DFT results

DFT-HSE06 predicts that ordered PbHf$_{0.5}$Zr$_{0.5}$O$_{3}$ (space group Fm-3m) has a calculated E$_{g}$ (direct) of 3.489 eV.

PET-OMAD-S (machine-learned potential) gives MgZn2Te3 (space group Imm2) (+1% biaxial strain in the (001) plane) a strain energy of 0.940 meV/atom and a mean in-plane normal stress in the tension-positive convention of 0.505 GPa.